monoclinic hafnium dioxide (P2_1/c, monoclinic), arsenic atom occupying an oxygen lattice site (As_O), charge 0, spin 1/2, on the O site with 3 Hf at a mean 2.08 Å, about C1 symmetry, nucleus: Hf with 6 O at 2.06 to 2.28 Å and 1 As at 2.50 Å, 2.5 Å from the atom with the most spin by hybrid DFT (HSE06) (remark: this charge is never the stable one; the isotropic part lacks core polarization) -> ¹⁷⁷Hf principal hyperfine coupling constant (smallest in magnitude) 79.0 MHz, ¹⁷⁷Hf HFC principal value Aii (second largest in magnitude) 80.3 MHz, principal component of A(¹⁷⁷Hf) with the largest absolute value 104 MHz